Computed values

Crystal  Symmetry  System  Theory  Remark  Result
rhombohedral antimony telluride  R3̄m, no. 166  yttrium on the antimony site  r²SCAN+rVV10 with HSE06 band edges  this method missed its lab check  only stable charge 0.00 e
Mo(C₂H₅)F₃ on the (110) surface of molybdenum  -  -  rev-vdW-DF2  -  shortest bond from adsorbate Mo to surface Mo 2.57 Å; shortest bond from adsorbate C to surface Mo 2.41 Å; shortest bond from adsorbate H to surface Mo 1.98 Å; shortest bond from adsorbate F to surface Mo 2.15 Å; Mo-C bond length within the adsorbate 2.17 Å; C-H bond length within the adsorbate 1.18 Å
the gas-phase ion-pair formation e⁻ + InCl2(OEt) → InCl2⁻ + OEt⁺ (rearranged) + e⁻  -  -  CCSD(T)//ωB97X-D3(BJ)  not checked against measurements  thermochemical threshold energy at 0 K 5.99 eV
homogeneous gas reaction SnCl₄ + SiH₃ → SnCl₃ + SiH₃Cl (abstraction route)  -  -  PW6B95-D3(BJ)//ωB97X-D3(BJ)  -  reaction enthalpy at 298 K -117.4 kJ/mol
reaction Hacac* → acac* + H* on Co/Si-terminated CoSi(100)  -  Hacac: acetylacetone (enol), acac: acetylacetonate  rev-vdW-DF2  not checked against measurements  reaction energy (each species adsorbed separately) -0.29 eV
6-cation-layer α-Al₂O₃(101̄0) slab (corundum, R3̄c) in vacuum  -  indexed on a 4.8 × 4.8 × 13.0 Å cell, bare  r²SCAN+rVV10  not checked against measurements  mean cation Bader charge in cation layer 1 (counted from the surface, mean of both faces) 2.48 e; mean cation Bader charge in cation layer 2 (counted from the surface, mean of both faces) 2.51 e; mean cation Bader charge in cation layer 3 (counted from the surface, mean of both faces) 2.51 e
substitutional defect Te_Se in an unsupported GaSe sheet one monolayer thick  -  -  hybrid DFT (HSE06)  such sites, shapes and spins missed their lab check  net spin moment (charge +1) 1 μB; distance from the Te atom to its nearest neighbour, Ga (charge +1) 2.63 Å; Bader charge of the Te atom (charge +1) -0.49 e; net spin moment (charge 0) 0.0 μB; distance from the Te atom to its nearest neighbour, Ga (charge 0) 2.64 Å; Bader charge of the Te atom (charge 0) -0.52 e
amorphous In-Ga-Zn oxide (In:Ga:Zn = 2:3:1)  -  O atom (bonded to 3 Ga at 1.89 to 1.92 Å), defect-free, quenched sample 1  HSE06 on r²SCAN geometries  such values missed their lab check; a learned potential made the glass  quadrupole coupling C_Q of ¹⁷O 6.03 MHz
H-passivated 4H-SiC(0001̄) surface with bilayer steps  -  reaction SiH4(g) + H* → SiH3* + H2(g) (exchange with a surface group; the molecule's Si atom gives one of its own H atoms to the leaving group, and takes the surface's) at a surface Si atom at a step's edge, 2.62 nm² cell  rev-vdW-DF2//r²SCAN+rVV10  not checked against measurements  activation barrier (from the adsorbed state) 2.20 eV; transition-state energy (relative to the separated reactants) 1.99 eV; reverse barrier (from the adsorbed products) 1.86 eV; overall barrier (largest rise from any state to a later one, desorption included) 2.20 eV
monoclinic hafnium oxide  P2₁/c, no. 14  defect pair of silicon on the hafnium site and a vacancy on the oxygen sublattice, charge -2, on the O site with 3 Hf at 2.04 to 2.14 Å, atom: Hf with 6 O at 2.04 to 2.27 Å and 1 Si at 2.81 Å, 2.2 Å from the defect  DFT (r2SCAN)  -  Bader charge of Hf (ground state) 2.34 e; change in the Bader charge of Hf (from the perfect crystal) -0.31 e
β-Si₃N₄(0001) terminated with 6.0 NH₂ and 6.0 NH groups per nm²  -  reaction N-SiH2(NHtBu)* + NH3 → N-SiH2(NH2)* + tBuNH2 (co-reactant's ligand exchange; following N-H* + SiH2(NHtBu)2 → N-SiH2(NHtBu)* + tBuNH2; the grafted Si is bonded to one NH of the surface), 1.50 nm² cell  transition-state theory on HSE06-D3(BJ)//r²SCAN+rVV10  r2SCAN+rVV10 missed its lab check on barriers  log10 of the rate constant of crossing the barrier in s⁻¹ (from the adsorbed state, 300 °C) -0.7; log10 of the rate constant of crossing the barrier in s⁻¹ (from the adsorbed state, 400 °C) 1.0
a-SiO₂ (4.1 OH/nm²) after the reaction O-H* + Mo(NtBu)2(NMe2)2 → O-Mo(NtBu)2(NMe2)* + HNMe2  -  reaction Mo(NtBu)2(NMe2)* + H2 → MoH(NtBu)(NHtBu)(NMe2)*, 1.45 nm² cell  r²SCAN+rVV10  one patch of a glass that a learned potential made; the slab has a lower form  H-N distance at the transition state (a bond that the reaction forms) 1.28 Å; Mo-H distance at the transition state (a bond that the reaction forms) 2.23 Å; H-H distance at the transition state (a bond that the reaction breaks) 1.08 Å; lower bound on the transition state's imaginary frequency 1304 cm-1